Computed values

crystal, space group, system, method, result
NbPd2, Immm, -1% biaxial strain in the (100) plane, DFT-r2SCAN, lattice constant a 2.858 Å; lattice constant b 3.889 Å; lattice constant c 8.330 Å; density 10.96 g/cm³; mean distance to the nearest neighbour 2.775 Å; shortest distance from Nb to its first shell of neighbours 2.778 Å
BiSbSTeSe, Cm, -, SevenNet-0+D3(BJ) (machine-learned potential), volume 27.9 Å³ per atom
GaAlPSb, Pmm2, -, PET-MAD-S 1.6 (machine-learned potential), shear modulus (Hill average) 35.82 GPa; Young's modulus (Hill average) 90.21 GPa; Poisson's ratio (Hill average) 0.259; Vickers hardness (empirical estimate) 5.408 GPa; longitudinal speed of sound in a polycrystal 5.108 km/s; transverse speed of sound in a polycrystal 2.911 km/s
Ta2N (ditantalum nitride), P-31m, -, TM, volume 13.3 Å³ per atom